DFT results

We ran transition-state theory on optB88-vdW//r²SCAN+rVV10 on the reaction [C4H9S]* + InMe3 → Me* + [C4H9S]InMe2 (InMe3 = trimethylindium) at a full inhibitor layer of butanethiol (bound by BuSH → C4H9S* + ½ H2; 5.6 per nm²), less one molecule per cell, on TiN (100), bare (1.78 nm² supercell, gas pressure 10 Pa) (remark: not checked against measurements; from a constrained structure, not a true saddle; in the adsorbed product the ligand only bridges to the surface; the products lie above the transition state; the reference layer relaxed to a lower form; the top may be a constrained point on the way into the layer; with estimated vibrations) and found that its log10 of the reverse rate constant in s⁻¹ (250 °C) is 12.4. We ran transition-state theory on rev-vdW-DF2//r²SCAN+rVV10 on HfCl4 adsorbed on a full inhibitor layer of p-toluidine (bound by toluidine + OH* → C7H8N* + H2O; 4.2 per nm²) on amorphous HfO2 with 6.7 OH/nm² (1.19 nm² supercell, gas pressure 10 Pa) (remark: not checked against measurements; one patch of a glass that a learned potential made; with estimated vibrations) and found that its log10 of the equilibrium fractional coverage by the intact molecule, ignoring reactions (250 °C) is -10.1. We ran r²SCAN+rVV10 on the reaction [C7H18NO2Si]* + Ru(tmm)(CO)3 → [C7H18NO2Si]Ru(tmm)(CO)2* + CO (Ru(tmm)(CO)3 = tricarbonyl(trimethylenemethane)ruthenium) at a full inhibitor layer of (3-aminopropyl)triethoxysilane (bound by APTES + H* → SiC7H18NO2* + C2H6O; 0.7 per nm²) on methylated amorphous SiO2 with 2.8 Si-CH3/nm² and 1.4 OH/nm² (model of SiOCH) (lateral cell area: 1.45 nm²) (remark: an unconfirmed saddle; one patch of a glass that a learned potential made; the slab may have a lower form) and found that its Bader charge of the reacting N atom at the transition state is -1.04 e, its Bader charge of the reacting Ru atom at the transition state is 0.89 e and its Bader charge of the reacting C atom at the transition state is 1.06 e. When the reaction [C4H9S]* + Mo(MeCp)(CO)2(NO) → MeCp* + [C4H9S]Mo(CO)2(NO) (Mo(MeCp)(CO)2(NO) = dicarbonyl(methylcyclopentadienyl)(nitrosyl)molybdenum) at a full inhibitor layer of butanethiol (bound by BuSH → C4H9S* + ½ H2; 6.1 per nm²), less one molecule per cell, on bare W(110) (1.48 nm² cell) is calculated with optB88-vdW//r²SCAN+rVV10 (remark: not checked against measurements; from a constrained structure, not a true saddle; the reference layer relaxed to a lower form), the transition-state energy (relative to the separated reactants) is 2.61 eV and the activation barrier (from the adsorbed state) is 3.45 eV. When Si2Cl6 adsorbed on a full inhibitor layer of aniline (bound by aniline → C6H6N* + ½ H2; 5.4 per nm²), less one molecule per cell, on clean copper (111) surface (lateral cell area: 1.48 nm²) is calculated with r²SCAN+rVV10, the shortest distance from the molecule's Cl to an inhibitor's H is 2.97 Å, the height of the precursor's Si above the undisturbed layer's top heavy atom is 2.7 Å and the net Bader charge of the adsorbed molecule is -0.01 e. When the reaction [C4H9S]* + TiBr4 → Br* + [C4H9S]TiBr3 at a full inhibitor layer of butanethiol (bound by BuSH → C4H9S* + ½ H2; 5.7 per nm²), less one molecule per cell, on clean ruthenium (0001) surface (1.57 nm² supercell, gas pressure 10 Pa) is calculated with transition-state theory on rev-vdW-DF2//r²SCAN+rVV10 (remark: not checked against measurements; from a constrained structure, not a true saddle; the products lie above the transition state; the top may be a constrained point on the way into the layer; with estimated vibrations), the log10 of the reaction probability per collision (400 °C) is -6.1.